Relaxed structures from a DFT study of these cases:
- the Ta-O pair (Ta on Ru's site and interstitial O) in Ru (P63/mmc); 96-site supercell
- Ta on Ru's site in Ru (P63/mmc); 96-site supercell
- interstitial O in Ru (P63/mmc); 96-site supercell

They can include metastable forms, forms that only their symmetry keeps from distorting, and reference structures, such as a clean host or a free molecule. Many lattices were held, and may come from another functional. Learned potentials proposed many of the starting structures, and made any amorphous part.

A supercell with Ta in place of Ru and interstitial O (1 O, 95 Ru and 1 Ta atoms), relaxed in r2SCAN:
97
Lattice="10.8325 0 0 -5.4162 9.3812 0 0 0 12.8055" pbc="T T T"
O 1.404 0.753 0.423
Ru 5.423 1.552 1.071
Ru 8.078 1.562 1.061
Ru -1.376 3.949 1.061
Ru 1.386 3.944 1.07
Ru 4.055 3.918 1.072
Ru 6.774 3.907 1.066
Ru -0.003 6.249 1.068
Ru -2.695 6.254 1.071
Ru 2.705 6.256 1.065
Ru 5.405 6.256 1.072
Ru -1.356 8.601 1.077
Ru 1.357 8.604 1.068
Ru 4.047 8.554 1.07
Ta -0.143 1.646 1.177
Ru 2.887 1.664 1.203
Ru -4.06 8.394 1.203
Ru 4.093 0.771 3.245
Ru 6.773 0.783 3.214
Ru 9.442 0.756 3.25
Ru 5.425 3.13 3.21
Ru 8.129 3.124 3.204
Ru 0.004 3.171 3.25
Ru 2.709 3.157 3.242
Ru -1.354 5.47 3.214
Ru 1.354 5.473 3.216
Ru 4.06 5.473 3.21
Ru 6.772 5.463 3.21
Ru -2.684 7.797 3.245
Ru 0.001 7.817 3.213
Ru 2.708 7.817 3.216
Ru 5.391 7.802 3.242
Ru 1.383 0.765 3.265
Ru -0.004 1.566 5.329
Ru 5.423 1.57 5.346
Ru 8.112 1.576 5.349
Ru -1.371 3.913 5.349
Ru 4.069 3.915 5.34
Ru 6.771 3.909 5.343
Ru -2.71 6.246 5.346
Ru 5.415 6.245 5.34
Ru 0 6.256 5.34
Ru 2.705 6.256 5.34
Ru -1.348 8.596 5.346
Ru 1.352 8.598 5.34
Ru 2.721 1.575 5.357
Ru 1.363 3.918 5.359
Ru -4.066 8.582 5.357
Ru 4.058 8.587 5.359
Ru 1.349 0.785 7.463
Ru 4.077 0.777 7.464
Ru 6.764 0.781 7.471
Ru 9.463 0.779 7.458
Ru -0.005 3.142 7.458
Ru 2.709 3.145 7.46
Ru 5.416 3.131 7.481
Ru 8.118 3.131 7.477
Ru -1.356 5.478 7.471
Ru 1.351 5.482 7.471
Ru 4.06 5.474 7.471
Ru 6.767 5.47 7.481
Ru -2.697 7.808 7.464
Ru 0.001 7.817 7.47
Ru 2.698 7.815 7.471
Ru 5.401 7.808 7.46
Ru -0.067 1.602 9.529
Ru 2.766 1.602 9.524
Ru -4.066 8.53 9.524
Ru 5.413 1.565 9.602
Ru 8.113 1.572 9.588
Ru -1.367 3.915 9.588
Ru 1.356 3.92 9.586
Ru 4.058 3.912 9.603
Ru 6.767 3.91 9.617
Ru -2.711 6.257 9.602
Ru -0.001 6.258 9.609
Ru 2.704 6.257 9.608
Ru 5.411 6.257 9.603
Ru -1.35 8.597 9.597
Ru 1.35 8.598 9.609
Ru 4.054 8.592 9.586
Ru 1.354 0.782 11.357
Ru 4.061 0.789 11.714
Ru 6.765 0.785 11.729
Ru 9.45 0.774 11.698
Ru 2.714 3.129 11.716
Ru 5.41 3.126 11.742
Ru 8.133 3.122 11.741
Ru -0.007 3.156 11.698
Ru -1.36 5.476 11.729
Ru 1.351 5.469 11.735
Ru 4.062 5.472 11.738
Ru 6.768 5.479 11.742
Ru -2.715 7.814 11.714
Ru -0.006 7.821 11.743
Ru 2.71 7.823 11.735
Ru 5.418 7.811 11.716

A supercell with Ta in place of Ru and interstitial O (1 O, 95 Ru and 1 Ta atoms), relaxed in r2SCAN:
97
Lattice="10.8325 0 0 -5.4162 9.3812 0 0 0 12.8055" pbc="T T T"
Ru 2.756 1.571 1.085
Ru 5.416 1.558 1.069
Ru 8.076 1.571 1.085
Ru -1.385 3.947 1.085
Ru 1.385 3.947 1.085
Ru 4.054 3.904 1.068
Ru 6.779 3.904 1.068
Ru 0 6.241 1.072
Ru -2.703 6.257 1.069
Ru 2.703 6.257 1.069
Ru 5.416 6.264 1.068
Ru -4.045 8.554 1.085
Ru -1.365 8.606 1.072
Ru 1.365 8.606 1.072
Ru 4.045 8.554 1.085
Ta 0 1.564 1.417
Ru 4.068 0.785 3.216
Ru 6.765 0.785 3.216
Ru 2.71 3.128 3.211
Ru 5.416 3.128 3.2
Ru 8.122 3.128 3.211
Ru -1.359 5.476 3.216
Ru 1.359 5.476 3.216
Ru 4.063 5.472 3.2
Ru 6.77 5.472 3.2
Ru -2.708 7.811 3.216
Ru 0 7.818 3.196
Ru 2.708 7.811 3.216
Ru 5.416 7.815 3.211
Ru 1.426 0.74 3.291
Ru 9.406 0.74 3.291
Ru 0 3.21 3.291
Ru 0 1.564 5.347
Ru 5.416 1.567 5.341
Ru 4.065 3.911 5.336
Ru 6.767 3.911 5.336
Ru -2.711 6.253 5.341
Ru 0 6.259 5.334
Ru 2.711 6.253 5.341
Ru 5.416 6.251 5.336
Ru -1.35 8.597 5.334
Ru 1.35 8.597 5.334
Ru 2.725 1.579 5.364
Ru 8.107 1.579 5.364
Ru -1.376 3.916 5.364
Ru 1.376 3.916 5.364
Ru -4.067 8.577 5.364
Ru 4.067 8.577 5.364
Ru 1.36 0.778 7.475
Ru 4.072 0.777 7.47
Ru 6.76 0.777 7.47
Ru 9.472 0.778 7.475
Ru 0 3.134 7.475
Ru 2.717 3.132 7.467
Ru 5.416 3.129 7.471
Ru 8.116 3.132 7.467
Ru -1.355 5.484 7.47
Ru 1.355 5.484 7.47
Ru 4.064 5.471 7.471
Ru 6.769 5.471 7.471
Ru -2.699 7.811 7.47
Ru 0 7.818 7.467
Ru 2.699 7.811 7.47
Ru 5.416 7.808 7.467
Ru 0 1.564 9.572
Ru 2.739 1.576 9.567
Ru 5.416 1.565 9.599
Ru 8.093 1.576 9.567
Ru -1.38 3.93 9.567
Ru 1.38 3.93 9.567
Ru 4.064 3.91 9.6
Ru 6.768 3.91 9.6
Ru -2.71 6.253 9.599
Ru 0 6.265 9.598
Ru 2.71 6.253 9.599
Ru 5.416 6.252 9.6
Ru -4.057 8.566 9.567
Ru -1.345 8.594 9.598
Ru 1.345 8.594 9.598
Ru 4.057 8.566 9.567
Ru 1.537 0.676 11.618
Ru 9.296 0.676 11.618
Ru 0 3.338 11.618
Ru 4.072 0.787 11.734
Ru 6.761 0.787 11.734
Ru 2.711 3.129 11.731
Ru 5.416 3.124 11.741
Ru 8.121 3.129 11.731
Ru -1.364 5.478 11.734
Ru 1.364 5.478 11.734
Ru 4.06 5.474 11.741
Ru 6.773 5.474 11.741
Ru -2.708 7.807 11.734
Ru 0 7.818 11.747
Ru 2.708 7.807 11.734
Ru 5.416 7.814 11.731
O 0 1.564 12.312

A supercell with Ta in place of Ru and interstitial O (1 O, 95 Ru and 1 Ta atoms), relaxed in r2SCAN:
97
Lattice="10.8325 0 0 -5.4162 9.3812 0 0 0 12.8055" pbc="T T T"
Ta 0 1.564 1.094
Ru 2.763 1.583 1.098
Ru 5.416 1.559 1.073
Ru 8.07 1.583 1.098
Ru -1.398 3.947 1.098
Ru 1.398 3.947 1.098
Ru 4.061 3.908 1.077
Ru 6.772 3.908 1.077
Ru -2.704 6.256 1.073
Ru 0 6.259 1.077
Ru 2.704 6.256 1.073
Ru 5.416 6.256 1.077
Ru -4.051 8.542 1.098
Ru 4.051 8.542 1.098
Ru -1.35 8.597 1.077
Ru 1.35 8.597 1.077
Ru 1.377 0.769 3.228
Ru 4.069 0.778 3.213
Ru 6.764 0.778 3.213
Ru 9.456 0.769 3.228
Ru 2.71 3.128 3.211
Ru 5.416 3.127 3.202
Ru 8.122 3.128 3.211
Ru 0 3.153 3.228
Ru -1.354 5.48 3.213
Ru 1.354 5.48 3.213
Ru 4.062 5.472 3.202
Ru 6.77 5.472 3.202
Ru -2.701 7.814 3.213
Ru 0 7.818 3.212
Ru 2.701 7.814 3.213
Ru 5.416 7.815 3.211
Ru 0 1.564 5.315
Ru 2.725 1.575 5.337
Ru 5.416 1.566 5.339
Ru 8.107 1.575 5.337
Ru -1.372 3.918 5.337
Ru 1.372 3.918 5.337
Ru 4.067 3.911 5.332
Ru 6.766 3.911 5.332
Ru 5.416 6.249 5.332
Ru -2.71 6.253 5.339
Ru 0 6.259 5.346
Ru 2.71 6.253 5.339
Ru -4.063 8.579 5.337
Ru -1.35 8.597 5.346
Ru 1.35 8.597 5.346
Ru 4.063 8.579 5.337
Ru 1.407 0.751 7.398
Ru 9.426 0.751 7.398
Ru 0 3.188 7.398
Ru 4.066 0.781 7.469
Ru 6.766 0.781 7.469
Ru 2.716 3.132 7.457
Ru 5.416 3.131 7.474
Ru 8.116 3.132 7.457
Ru -1.355 5.476 7.469
Ru 1.355 5.476 7.469
Ru 4.065 5.471 7.474
Ru 6.767 5.471 7.474
Ru -2.705 7.815 7.469
Ru 0 7.818 7.481
Ru 2.705 7.815 7.469
Ru 5.416 7.808 7.457
Ru 0 1.564 9.253
Ru 2.719 1.567 9.574
Ru 5.416 1.562 9.6
Ru 8.113 1.567 9.574
Ru -1.363 3.917 9.574
Ru 1.363 3.917 9.574
Ru 4.058 3.906 9.607
Ru 6.775 3.906 9.607
Ru -2.707 6.255 9.6
Ru 0 6.251 9.606
Ru 2.707 6.255 9.6
Ru 5.416 6.259 9.607
Ru -4.06 8.588 9.574
Ru -1.357 8.601 9.606
Ru 1.357 8.601 9.606
Ru 4.06 8.588 9.574
O 0 1.564 11.142
Ru 4.072 0.789 11.734
Ru 6.76 0.789 11.734
Ru 2.714 3.13 11.744
Ru 5.416 3.123 11.737
Ru 8.119 3.13 11.744
Ru -1.366 5.477 11.734
Ru 1.366 5.477 11.734
Ru 4.059 5.474 11.737
Ru 6.774 5.474 11.737
Ru -2.71 7.805 11.734
Ru 0 7.818 11.736
Ru 2.71 7.805 11.734
Ru 5.416 7.811 11.744
Ru 1.539 0.675 11.841
Ru 9.293 0.675 11.841
Ru 0 3.341 11.841

A supercell with Ta in place of Ru and interstitial O (1 O, 95 Ru and 1 Ta atoms), relaxed in r2SCAN:
97
Lattice="10.8325 0 0 -5.4162 9.3812 0 0 0 12.8055" pbc="T T T"
Ta 0.007 1.544 1.09
Ru 2.743 1.574 1.064
Ru 5.42 1.56 1.064
Ru 8.086 1.569 1.089
Ru 1.373 3.916 1.085
Ru 4.059 3.905 1.065
Ru 6.771 3.9 1.09
Ru -2.701 6.262 1.09
Ru -0.004 6.256 1.091
Ru 2.699 6.25 1.065
Ru 5.421 6.256 1.065
Ru -4.049 8.575 1.064
Ru -1.358 8.597 1.065
Ru 1.357 8.604 1.066
Ru 4.054 8.573 1.065
Ru -1.372 3.933 1.444
Ru 1.367 0.776 3.222
Ru 4.061 0.782 3.199
Ru 6.772 0.781 3.211
Ru 9.459 0.762 3.24
Ru 2.702 3.128 3.203
Ru 5.413 3.128 3.202
Ru 1.36 5.476 3.219
Ru 4.06 5.476 3.196
Ru 6.764 5.477 3.21
Ru -2.713 7.818 3.21
Ru 0.002 7.82 3.203
Ru 2.709 7.814 3.203
Ru 5.414 7.82 3.198
Ru 0.05 3.12 3.301
Ru 8.067 3.092 3.28
Ru -1.352 5.548 3.296
Ru 0 1.551 5.34
Ru 2.714 1.571 5.342
Ru 5.412 1.563 5.33
Ru 4.062 3.91 5.333
Ru 6.755 3.913 5.344
Ru 0.011 6.266 5.349
Ru 2.712 6.255 5.34
Ru 5.412 6.255 5.336
Ru -4.068 8.591 5.344
Ru -1.354 8.601 5.329
Ru 1.353 8.598 5.336
Ru 4.065 8.585 5.349
Ru 8.113 1.557 5.36
Ru -1.365 3.911 5.358
Ru 1.375 3.915 5.359
Ru -2.723 6.264 5.352
Ru 1.359 0.776 7.461
Ru 4.065 0.78 7.462
Ru 6.758 0.773 7.464
Ru 9.478 0.774 7.462
Ru 0.005 3.123 7.468
Ru 2.717 3.124 7.464
Ru 5.409 3.124 7.464
Ru 8.117 3.122 7.467
Ru -1.354 5.484 7.468
Ru 1.362 5.482 7.461
Ru 4.063 5.472 7.468
Ru 6.763 5.474 7.462
Ru -2.706 7.823 7.466
Ru 0.001 7.826 7.466
Ru 2.705 7.814 7.469
Ru 5.416 7.816 7.468
Ru 0.005 1.531 9.573
Ru 8.115 1.539 9.557
Ru 2.721 1.566 9.583
Ru 5.41 1.559 9.593
Ru -1.362 3.911 9.562
Ru 1.391 3.923 9.556
Ru 4.064 3.908 9.601
Ru 6.743 3.919 9.57
Ru -2.732 6.27 9.567
Ru 0.025 6.274 9.57
Ru 2.712 6.254 9.592
Ru 5.417 6.254 9.596
Ru -4.064 8.591 9.591
Ru -1.352 8.607 9.596
Ru 1.354 8.599 9.599
Ru 4.067 8.588 9.585
Ru 7.965 3.031 11.608
Ru 0.165 3.056 11.59
Ru -1.351 5.658 11.607
Ru 1.369 0.773 11.711
Ru 4.064 0.781 11.734
Ru 6.78 0.776 11.729
Ru 9.463 0.766 11.708
Ru 2.71 3.134 11.735
Ru 5.414 3.133 11.736
Ru 1.36 5.473 11.726
Ru 4.064 5.471 11.74
Ru 6.769 5.474 11.736
Ru -2.714 7.814 11.732
Ru 0.01 7.817 11.737
Ru 2.708 7.817 11.734
Ru 5.421 7.822 11.738
O -1.358 3.909 12.371

A supercell with Ta in place of Ru and interstitial O (1 O, 95 Ru and 1 Ta atoms), relaxed in r2SCAN:
97
Lattice="10.8325 0 0 -5.4162 9.3812 0 0 0 12.8055" pbc="T T T"
Ru 2.758 1.585 1.05
Ru 8.075 1.585 1.05
Ta 0 1.72 1.002
Ru 5.416 6.231 1.045
Ru -3.903 8.511 1.01
Ru 3.903 8.511 1.01
Ru 5.416 1.555 1.07
Ru -1.384 3.941 1.066
Ru 1.384 3.941 1.066
Ru 4.057 3.913 1.07
Ru 6.775 3.913 1.07
Ru 0 6.249 1.064
Ru -2.701 6.269 1.063
Ru 2.701 6.269 1.063
Ru -1.361 8.594 1.062
Ru 1.361 8.594 1.062
O 0 0.025 2.045
Ru 4.055 0.789 3.211
Ru 6.778 0.789 3.211
Ru 2.708 3.119 3.204
Ru 5.416 3.13 3.203
Ru 8.124 3.119 3.204
Ru 0 3.163 3.239
Ru -1.358 5.47 3.208
Ru 1.358 5.47 3.208
Ru 4.07 5.482 3.205
Ru 6.762 5.482 3.205
Ru -2.676 7.802 3.233
Ru 0 7.824 3.2
Ru 2.676 7.802 3.233
Ru 1.495 0.832 3.283
Ru 9.337 0.832 3.283
Ru 5.416 7.697 3.269
Ru 0 1.567 5.345
Ru 5.416 1.567 5.342
Ru 4.063 3.911 5.338
Ru 6.77 3.911 5.338
Ru -2.704 6.251 5.345
Ru 0 6.254 5.329
Ru 2.704 6.251 5.345
Ru -1.347 8.597 5.344
Ru 1.347 8.597 5.344
Ru 2.726 1.576 5.365
Ru 8.106 1.576 5.365
Ru -1.361 3.913 5.351
Ru 1.361 3.913 5.351
Ru 5.416 6.241 5.355
Ru -4.058 8.586 5.357
Ru 4.058 8.586 5.357
Ru 1.355 0.783 7.471
Ru 4.07 0.783 7.47
Ru 6.762 0.783 7.47
Ru 9.478 0.783 7.471
Ru 0 3.128 7.468
Ru 2.712 3.132 7.473
Ru 5.416 3.13 7.47
Ru 8.121 3.132 7.473
Ru -1.351 5.48 7.468
Ru 1.351 5.48 7.468
Ru 4.063 5.47 7.473
Ru 6.77 5.47 7.473
Ru -2.701 7.814 7.469
Ru 0 7.814 7.47
Ru 2.701 7.814 7.469
Ru 5.416 7.817 7.477
Ru 0 1.564 9.612
Ru 2.716 1.574 9.593
Ru 5.416 1.571 9.599
Ru 8.116 1.574 9.593
Ru -1.367 3.914 9.583
Ru 1.367 3.914 9.583
Ru 4.066 3.908 9.605
Ru 6.767 3.908 9.605
Ru -2.707 6.253 9.598
Ru 0 6.257 9.601
Ru 2.707 6.253 9.598
Ru 5.416 6.254 9.61
Ru -4.064 8.591 9.588
Ru -1.348 8.599 9.599
Ru 1.348 8.599 9.599
Ru 4.064 8.591 9.588
Ru 1.378 0.775 11.705
Ru 4.068 0.787 11.722
Ru 6.764 0.787 11.722
Ru 9.455 0.775 11.705
Ru 2.708 3.128 11.733
Ru 5.416 3.128 11.746
Ru 8.125 3.128 11.733
Ru 0 3.176 11.677
Ru -1.356 5.474 11.724
Ru 1.356 5.474 11.724
Ru 4.06 5.471 11.731
Ru 6.772 5.471 11.731
Ru -2.695 7.813 11.704
Ru 0 7.818 11.733
Ru 2.695 7.813 11.704
Ru 5.416 7.822 11.728
